First-principles data

When MgHg2ZnSe4 (Pmm2, no. 25) is calculated with GGA-PBEsol, the crystallographic density Dx is 6.310 g/cm³, the avg. NN distance rNN is 2.561 Å, the length of lattice vector a is 4.205 Å, the b-axis length is 4.217 Å, the cell parameter along the c axis is 11.97 Å and the avg. NN distance at the Se site (4 neighbors) is 2.585 Å.
We ran PET-OMAD-S (machine-learned potential) on MgCd2SSe2 (Imm2) (-3.6% biaxial strain in the (001) plane) and found that its min. optical phonon freq. at Γ (imag. as negative) is 36.44 1/cm.
When ordered Mg0.5Zn0.5 (P-6m2, no. 187) (biaxially strained by +1.5% in the (0001) plane) is calculated with PBE+D4, the average volume per atom is 18.5 Å³ per atom.
When FeB-type HfSi is calculated with rev-vdW-DF2, the calculated band gap Eg is 0.00 eV.
When CdZn2Te3 (P3m1, no. 156) (under uniaxial strain of -1% in the [1-100] direction) is calculated with GGA-PBE (remark: without LO-TO splitting), the top zone-centre optical mode is 177 1/cm.
We ran r²SCAN on CoNiTi2O6 (R3, no. 146) (under uniaxial strain of +3.6% in the [0001] direction) (remark: not the ground state) and found that its largest single-site spin moment (m_max) is 2.530 μ_B, its total energy per atom referenced to zero strain is 8.731 meV atom⁻¹ and its uniaxial normal stress (compression negative) is 7.773 GPa.
We ran PET-OMat-S (machine-learned potential) on RuRh (R-3m) (-0.75% biaxial strain in the (11-20) plane) and found that its average volume per atom is 13.8 Å³ per atom.
When h-BN (P6_3/mmc, no. 194) is calculated with r2SCAN+rVV10, the conduction-band effective mass is 0.54 m₀.
We ran GGA-PBEsol on Nb2O5 (Pmmn, no. 59) (remark: without LO-TO splitting) and found that its top zone-centre optical mode is 964 1/cm. In experiments on Nb2O5 (H, P2/m), the highest zone-centre phonon is 995 cm⁻¹ (298 K).
We ran BLYP on Hf4NbN5 (I4/mmm, no. 139) and found that its calculated band gap Eg is 0.00 eV.
When NaVO2 (C2/m, no. 12) (biaxially strained by +2.4% in the (100) plane) is calculated with r2SCAN+rVV10, the magnetic moment per atom is 0.00 μ_B/atom.
When GeSi2 (Cm, no. 8) (+2% strain along the [010] axis, no transverse cell relaxation) is calculated with GGA-PBEsol, the avg. NN distance rNN is 2.381 Å, the d_min(Ge–first shell) is 2.382 Å and the longest Ge–neighbour distance in the first coordination sphere is 2.437 Å.
We ran rVV10 on moissanite-6H (SiC) (P63mc configuration 2 prior to optimization) and found that its crystallographic density Dx is 3.140 g/cm³, its avg. NN distance rNN is 1.901 Å, its length of lattice vector a is 3.105 Å, its cell parameter along the c axis is 15.24 Å and its minimum nearest-neighbour distance for Si is 1.900 Å. When it is measured, the density is 3.217 g/cm³ (6H, X-ray) and a = 3.08, c = 15.1 Å (6H, 300 K).
When AgGaO2 (P4/mmm, no. 123) is calculated with optB86b-vdW (remark: doubtful), the average DOS within approximately ±0.2 eV of the Fermi level is 0.179 states/eV per atom.
We ran GGA-PBEsol on In2GaAlO6 (R3, no. 146) (-4.5% biaxial strain in (0001), no Poisson relaxation) (remark: doubtful) and found that its hole effective mass (harmonic mean over directions) is 2.114 m₀.
When a two-dimensional structure of ordered In0.5Ga0.5S (isotropic in-plane strain of -0.5%) is calculated with HSE (remark: doubtful), the IP is 7.14 eV.
We ran MACE-MPA-0 (machine-learned potential) on Pb2BiTaO6 (P4/mmm, no. 123) and found that its average volume per atom is 15.6 Å³ per atom.
We ran GGA-PBE on Fe5NiO8 (F-43m, no. 216) and found that its average volume per atom is 10.5 Å³ per atom.
When TaP2 (C2/m) is calculated with SevenNet-0 (machine-learned potential), the average volume per atom is 16.2 Å³ per atom.
When NiTaO4 (Cmmm, no. 65) is calculated with r²SCAN, the average DOS within approximately ±0.2 eV of the Fermi level is 0.265 states/eV per atom, the spin polarization near EF is 26.48 % and the largest single-site spin moment (m_max) is 1.054 μ_B.
We ran LDA on In2GaAlSb4 (P-4m2, no. 115) and found that its G_VRH is 25.87 GPa, its Young's modulus (Voigt–Reuss–Hill average) is 66.40 GPa, its elastic stiffness c11 is 90.67 GPa, its elastic stiffness c12 is 23.64 GPa, its elastic stiffness c13 is 39.40 GPa and its elastic stiffness c33 is 74.21 GPa.
We ran PET-OMat-S (machine-learned potential) on TiVO4 (I-4m2, no. 119) (biaxially strained by +1.2% in the (001) plane) and found that its total energy per atom referenced to zero strain is 2.766 meV atom⁻¹ and its ⟨σ∥⟩ (tension positive) is 3.118 GPa.
We ran PET-OMat-S (machine-learned potential) on GaAlAsSb (R3m, no. 160) (under uniaxial strain of +2% in the [0001] direction) and found that its average volume per atom is 27.0 Å³ per atom.
When Sn2CGe (P3m1) is calculated with PET-OMAD-S (machine-learned potential) (remark: without LO-TO splitting), the top zone-centre optical mode is 504 1/cm.